First-principles data

Within SevenNet-0 (machine-learned potential), ordered Sn1.5Ge1.5N4 [R-3m] is found to have a lowest optical phonon at the zone centre (negative if imaginary) of 117.4 cm⁻¹.

Cu2O (cuprous oxide) [Pn-3m] ((111) biaxial strain, ε = -1.2%) was studied in optB88-vdW, where its lowest optical phonon at the zone centre (negative if imaginary) equals 40.80 cm⁻¹.

InGaO3 [R3c] (+1.6% biaxial (0001) strain at constant perpendicular cell length) was studied in DFT-PBEsol, where its lowest optical phonon at the zone centre (negative if imaginary) equals 127.0 cm⁻¹.

Within MACE-MPA-0 (machine-learned potential), ordered NaTa0.5Nb0.5O3 [R3] is found to have a lowest optical phonon at the zone centre (negative if imaginary) of 89.11 cm⁻¹.

Within DFT-PBE, HfSnSi2O8 [I-4m2] is found to have a lowest optical phonon at the zone centre (negative if imaginary) of 141.9 cm⁻¹ and a mean electronic relative permittivity of 3.982.

Within DFT-PBE, BaAlGe [P-6m2] ((0001) biaxial strain, ε = +2.25%) is found to have a lowest optical phonon at the zone centre (negative if imaginary) of 45.57 cm⁻¹.

Within AM05, a sheet of C (carbon) (both in-plane lattice constants changed by -0.8%) is found to have a lowest optical phonon at the zone centre (negative if imaginary) of 811.5 cm⁻¹.

Y2Si3As4O3 [P-42_1m] was studied in SevenNet-0 (machine-learned potential), where its lowest optical phonon at the zone centre (negative if imaginary) equals 51.21 cm⁻¹.